First-principles data

Formula & Symmetry & Method & Volume [Å³ per atom] \\
\hline
Sc2MgIr2Sb2 & R-3m, No. 166 & r²SCAN & 22.6 \\